As measured, MnNi3 (L1_2, Pm-3m) has a magnetic anisotropy constant of 0.03 MJ/m³. r2SCAN+SOC predicts that MnNi3 (space group R-3m, rhombohedral) has a MCA constant of 0.46 MJ/m³ and a magnetocrystalline anisotropy field μ₀H_A of 0.78 T.
r2SCAN+SOC gives FeCu2Zn (space group P4mm) a MCA constant of 0.44 MJ/m³, a magnetic anisotropy ΔE of 0.13 meV per magnetic atom, a magnetocrystalline anisotropy field μ₀H_A of 1.7 T, a magnetic hardness parameter √(K/(μ₀M_s²)) of 1.15 and a theoretical limit of the magnetic energy product (BH)_max of 83 kJ/m³.
r2SCAN+rVV10 predicts that AgGaTeSe (space group I212121) has an rms atomic displacement of silver per Cartesian direction at 0 K of 0.056 Å, an rms atomic displacement of gallium per Cartesian direction at 0 K of 0.046 Å, an rms atomic displacement of tellurium per Cartesian direction at 0 K of 0.042 Å and an rms atomic displacement of selenium per Cartesian direction at 0 K of 0.046 Å.
r2SCAN+SOC predicts that NiPt8 (space group I4/mmm) has a MCA constant of 0.12 MJ/m³, a magnetic anisotropy ΔE of 0.097 meV per magnetic atom and a spin magnetization μ₀M of 0.22 T.
r2SCAN+U predicts that FeP3O11 (space group C2/c) has an rms atomic displacement of iron per Cartesian direction at 0 K of 0.042 Å, an rms atomic displacement of phosphorus per Cartesian direction at 0 K of 0.044 Å and an rms atomic displacement of oxygen per Cartesian direction at 0 K of 0.062 Å.
DFT (r2SCAN) gives 193Ir Mössbauer spectroscopy of La6IrAg5 (space group Cmmm, orthorhombic) an Ir Mössbauer ΔEQ of -0.93 mm/s, an electric field gradient (EFG) Vzz at iridium nuclei of -5.38 ×10²¹ V/m² and an electric field gradient asymmetry η at the iridium nucleus of 0.88.
r2SCAN+U gives LiAgCoF6 (space group C2/c) a calculated E_gap of 1.03 eV.
r2SCAN+SOC predicts that ScMn6Si6 (space group P6/mmm, hexagonal) has a MCA constant of 0.28 MJ/m³ and a magnetic anisotropy ΔE of 0.049 meV per magnetic atom.
r2SCAN+SOC gives Li3CaMnN3 (space group R-3, rhombohedral) an orbital magnetic moment of manganese with spins along c of -0.008 μ_B and a Mn orbital moment for magnetization along the a axis of -0.008 μ_B.
DFT (r2SCAN) gives 197Au Mössbauer spectroscopy of Y2NiAu (space group Amm2, orthorhombic) an Au Mössbauer ΔEQ of -2.66 mm/s, an electric field gradient (EFG) Vzz at gold nuclei of -23.6 ×10²¹ V/m² and an electric field gradient asymmetry η at the gold nucleus of 0.61.
r2SCAN+rVV10 shifted to the HSE06 gap predicts that C24H14 (space group P21/c, monoclinic) has an index of refraction at 589 nm of 1.55.
DFT (r2SCAN) gives CeZnSi (space group P-6m2) a Ce 5d PDOS per atom integrated over occupied states of 2.4, a centroid of the occupied Ce 5d PDOS (EF = 0) of -1.99 eV, a Ce 4f PDOS per atom integrated over occupied states of 1.1, a centroid of the occupied Ce 4f PDOS (EF = 0) of -0.34 eV, a Zn 3d PDOS per atom integrated over occupied states of 9.9 and a centroid of the occupied Zn 3d PDOS (EF = 0) of -7.51 eV.
r2SCAN with HSE06 band edges predicts that Mg-site Li (Li_Mg) in BaMgO2 (space group Cmcm, orthorhombic) (Δμ at the growth limit of lowest defect ΔHf) (remark: further charges may be stable) has a formation energy (EF = Eg/2) of -0.54 eV.
r2SCAN+SOC predicts that Fe4Co8AlSi3 (space group R-3m, rhombohedral) has a MCA constant of -0.011 MJ/m³.
DFT (r2SCAN) gives a neutral Zr vacancy defect (Vac_Zr) in Zr5Al4 (space group P63/mcm, hexagonal) (4d site at (1/3, 2/3, 0), Zr-rich limit) (remark: ends as Al on Zr's site, 4.9 Å from a vacancy of Al) a change in total magnetic moment of 0.0 μ_B.
r2SCAN shifted to the HSE06 gap predicts that CuMg2IrO6 (space group P1, triclinic) has an index of refraction at 589 nm of 3.64.
DFT (r2SCAN) predicts that AuTa2S4 (space group Imm2) has an electric field gradient (EFG) Vzz at gold nuclei of -45.1 ×10²¹ V/m², an electric field gradient asymmetry η at the gold nucleus of 0.10, an Au quadrupolar coupling constant CQ (absolute value) of 597 MHz and a highest ν_NQR(Au) of 299 MHz.
DFT (r2SCAN) predicts that Sr5Pd2Ag (space group I4/mcm, tetragonal) has a number of interstitial electrons per formula unit of 0.07.
r2SCAN+U gives NiInGaF6 (space group P312) an rms vibrational amplitude of nickel in the c direction at 298 K of 0.135 Å, an rms vibrational amplitude of nickel in a direction perpendicular to c at 298 K of 0.100 Å, an rms vibrational amplitude of indium in the c direction at 298 K of 0.179 Å, an rms vibrational amplitude of indium in a direction perpendicular to c at 298 K of 0.175 Å, an rms vibrational amplitude of gallium in the c direction at 298 K of 0.131 Å and an rms vibrational amplitude of gallium in a direction perpendicular to c at 298 K of 0.099 Å.
r2SCAN with HSE06 band edges predicts that Ge-site Sb (Sb_Ge) in trirutile Li2GeF6 (Δμ at the growth limit of lowest defect ΔHf) has a charge-state 0 formation energy (EF at the VB maximum) of 1.33 eV.
DFT (r2SCAN) gives amorphous Al0.8Ca0.2O1.02N0.25 on monolayer MoS2 (remark: a learned potential made the glass; this method failed its lab check) a density ρ of the insulating film of 2.916 g/cm^3 and an insulator ε∞ of 3.057.
DFT (r2SCAN) gives Mg8PdAu2 (space group Immm, orthorhombic) an Au quadrupolar coupling constant CQ (absolute value) of 52.9 MHz and a highest ν_NQR(Au) of 29.7 MHz.
r2SCAN+rVV10 with HSE06 band edges gives Fd-3m C (100) grown on Fm-3m AgBr (100) a valence-band offset (film minus the substrate) of -1.33 eV and a conduction-band offset (film minus the substrate) of 2.03 eV.
HSE06+SOC predicts that electron carriers in Sr3SbBO3 (space group P63/mmc, hexagonal) has a Seebeck coefficient S at T = 300 K and doping concentration 1e+18 cm⁻³ of -573 μV K⁻¹, a Seebeck coefficient S at T = 300 K and doping concentration 1e+19 cm⁻³ of -376 μV K⁻¹, a Seebeck coefficient S at T = 300 K and doping concentration 1e+20 cm⁻³ of -190 μV K⁻¹ and a Seebeck coefficient S at T = 300 K and doping concentration 1e+21 cm⁻³ of -62 μV K⁻¹.